Simulation summary

We ran PBEsol on r2SCAN+rVV10 geometries on a free-standing (011) film of 8 cation layers cut from polar orthorhombic (Pca21) Hf0.5Zr0.5O2 (polar axis c, Hf and Zr in alternate planes, 1×2 cell, with 3 × (F⁻ added on the positive face and O replaced by F on the negative face) per 75 Å² cell) (remark: not checked against measurements; includes the effect of the field from its faces' net charge) and found that its excess energy per surface area (mean of both faces, relative to the crystal and free HF and H2O at 0 K) is 0.678 J/m² and its energy relative to the bulk monoclinic (P21/c) phase and free HF and H2O at 0 K is 253.6 meV per cation.
We ran PBEsol on r2SCAN+rVV10 geometries on a substrate-free HfO<sub>2</sub> film with a thickness of 2 cation layers, cut parallel to the (111) plane of the polar Pca21 crystal (polar axis along c, 4 H<sub>2</sub>O adsorbed on each surface per 45 Å² cell) (remark: not checked against measurements; includes the effect of the field from its faces' net charge) and found that its excess energy per surface area (mean of both faces, relative to the crystal and free H2O at 0 K) is -0.363 J/m² and its energy relative to the bulk monoclinic (P21/c) phase and free H2O at 0 K is -194.2 meV per cation.
When a substrate-free ZrO<sub>2</sub> film with a thickness of 4 cation layers, cut parallel to the (001) plane of the polar Pca21 crystal ([001] polar axis, fluorine replacing oxygen 2 for 1, 2 O replaced per 27 Å² on each face, face polarity from the unrelaxed cut) is calculated with PBEsol on r2SCAN+rVV10 geometries (remark: not checked against measurements; the film left that phase as it relaxed, and what it became depends on the search), the excess energy per surface area (mean of both faces, relative to the crystal and free HF and H2O at 0 K) is -1.369 J/m², the energy relative to the bulk monoclinic (P21/c) phase and free HF and H2O at 0 K is -518.0 meV per cation and the vacuum level at the polarization's positive face minus that at its negative face is 0.00 eV.